Ca15Al4Sb6Te12 [#12]; r2SCAN+rVV10; net moment: 0.00 μB per atom